Computed values

According to LAK, HfTaAl₄ (F4̄3m) has a density of states within about 0.4 eV of the Fermi energy of 0.442 states/eV per atom.
According to r2SCAN, a neutral N interstitial defect (Nᵢ) in Ir₃InAl₂ (P4/mmm) (24-atom cell) has a density of states within about 0.4 eV of the Fermi energy of 0.260 states/eV per atom.
At the r2SCAN level, a neutral Ti monovacancy (V_Ti) in Ti₂RuAl₃ (P6₃/mmc) (36-atom cell) shows a density of states within about 0.4 eV of the Fermi energy of 0.759 states/eV per atom.
According to OFR2, Ba₂Cu₄Zn₅ (C2/m) has a density of states within about 0.4 eV of the Fermi energy of 0.462 states/eV per atom.
According to PBEsol, a neutral P monovacancy (V_P) (site 1 of 7) in Ta₃W₂Mo₂P₇ (P3m1) (42-atom cell) has a density of states within about 0.4 eV of the Fermi energy of 0.421 states/eV per atom.
According to r2SCAN, CaAgPb₂ (P4/nmm) has a density of states within about 0.4 eV of the Fermi energy of 0.447 states/eV per atom.
At the PBEsol level, Zr₆Co₆Li₂Ni (Immm) shows a density of states within about 0.4 eV of the Fermi energy of 0.898 states/eV per atom and a ΔH_mix relative to Zr₂Co₂Li (Immm) and Zr₂Co₂Ni (Immm) of -1.634 meV per atom.
At the PBEsol level, I on the S site (I_S) (8-fold site) in cerium disulfide (P4/nmm) (1 in 16) shows a density of states within about 0.4 eV of the Fermi energy of 3.046 states/eV per atom, a spin polarization near EF of 26.08 % and a largest local magnetic moment (spin contribution) of 0.351 μ_B.
According to optB88-vdW, Sr₂Pd₄Ge₃Si (P4̄m2) has a density of states within about 0.4 eV of the Fermi energy of 0.505 states/eV per atom.
According to HSE06, neutral Ni on the Sb site (Ni_Sb) in CoNi₂InSb (P6̄m2) (30-atom cell) (remark: doubtful: the cells may be in different spin or electronic states, so their differences needn't come from the stated change) has a density of states within about 0.4 eV of the Fermi energy of 0.368 states/eV per atom.
According to LDA, a neutral Pt monovacancy (V_Pt) (site 2 of 2) in SnPt₃Se₈ (P3̄m1) (36-atom cell) has a density of states within about 0.4 eV of the Fermi energy of 0.343 states/eV per atom.
At the LDA level, TiCu₆GeSe₈ (I4̄m2) shows a density of states within about 0.4 eV of the Fermi energy of 0.534 states/eV per atom.
At the PBEsol level, Ni on the Ag site (Ni_Ag) in alpha′-Ag₃In (4.17% Ni) (remark: doubtful) shows a density of states within about 0.4 eV of the Fermi energy of 0.342 states/eV per atom.
According to r2SCAN-L, Cd substituting for Al in NiAs-type AlAs (P63/mmc) (1 in 24) has a density of states within about 0.4 eV of the Fermi energy of 0.267 states/eV per atom.
According to LDA, a neutral Al monovacancy (V_Al) in NiCu₂Al (Cm) (36-atom cell) has a density of states within about 0.4 eV of the Fermi energy of 0.550 states/eV per atom.
According to HSE06, Zn substituting for In in Ir5In2Sn5 (I4mm) (1 in 6) (remark: doubtful: the average over energy may be far from the value at the Fermi level itself, and can even change the other way) has a density of states within about 0.4 eV of the Fermi energy of 0.318 states/eV per atom.
At the PBEsol level, Ga on the Zn site (Ga_Zn) (next to 3 Pd) in Ba₄PdCuZn₂ (P6̄m2) (1 in 8) shows a density of states within about 0.4 eV of the Fermi energy of 0.845 states/eV per atom.
At the LDA level, Ga₅N₄P (R3m) shows a density of states within about 0.4 eV of the Fermi energy of 0.061 states/eV per atom.
At the optB88-vdW level, Ca₂Rh₄AlSi₃ (C222) shows a density of states within about 0.4 eV of the Fermi energy of 0.453 states/eV per atom.
According to mBEEF, Cd substituting for In in ZrNi4In (F-43m) (1 in 4) has a density of states within about 0.4 eV of the Fermi energy of 0.773 states/eV per atom.
At the HSE06 level, B on the C site (B_C) (next to 2 Hf and 4 Ta) in tetratantalum hafnium pentacarbide (I4/m) (1 in 15) shows a density of states within about 0.4 eV of the Fermi energy of 0.245 states/eV per atom.
At the HSE06 level, a neutral Al interstitial in Zr6AlTe2 (P31m) (27-atom cell) shows a density of states within about 0.4 eV of the Fermi energy of 0.507 states/eV per atom.
At the HSE06 level, neutral Mg on the Ca site (Mg_Ca) (4-fold site) in Ca₄MgAg (P4/mmm) (24-atom cell) shows a density of states within about 0.4 eV of the Fermi energy of 0.715 states/eV per atom.
At the LDA level, Sb on the Ge site (Sb_Ge) (site 6 of 8) in SnGe₂ (Cm) (1 in 24) shows a density of states within about 0.4 eV of the Fermi energy of 0.176 states/eV per atom.
According to r2SCAN+D3(BJ), Ti on the Mo site (Ti_Mo) in A15 Mo₃Ir (1 in 24) has a density of states within about 0.4 eV of the Fermi energy of 1.005 states/eV per atom.
At the PBEsol level, I on the Te site (I_Te) in Pd₂Te₃ (R3̄c) (1 in 18) shows a density of states within about 0.4 eV of the Fermi energy of 0.531 states/eV per atom.
At the WC level, a neutral Ca-on-Ga antisite (4-fold site) in CaAuZnGa2 (Imm2) (25-atom cell) shows a density of states within about 0.4 eV of the Fermi energy of 0.395 states/eV per atom.
At the HSE06 level, Mg3YCu3 (P63/m) shows a density of states within about 0.4 eV of the Fermi energy of 0.378 states/eV per atom.
According to PBEsol+D3(BJ), Ga on the Ge site (Ga_Ge) in lanthanum monogermanide (Pnma) (6.25% Ga) has a density of states within about 0.4 eV of the Fermi energy of 0.815 states/eV per atom.
According to r2SCAN, palladium silicide (P31m) has a density of states within about 0.4 eV of the Fermi energy of 0.215 states/eV per atom.
According to OFR2, Fe on the Mn site (Fe_Mn) in TiVCrMn (P4mm) (1 in 8) has a density of states within about 0.4 eV of the Fermi energy of 1.109 states/eV per atom.
According to PBEsol, Sc2Co3Pt (R-3m) has a density of states within about 0.4 eV of the Fermi energy of 1.021 states/eV per atom, a spin polarization near EF of -32.81 %, a Hill-averaged shear modulus GH of 72.78 GPa, a Young's modulus (Voigt–Reuss–Hill average) of 190.8 GPa, a C11 of 274.1 GPa and a C12 of 140.1 GPa.